DFT results

We ran PBEsol+D3(BJ)-ATM on SnCs2Cl4IBr in I4mm (remark: doubtful) and found that its static ε_r is 6.9.
We ran r²SCAN+D3(BJ) on Mg2PN3 in Cmc2_1 and found that its static ε_r is 9.1.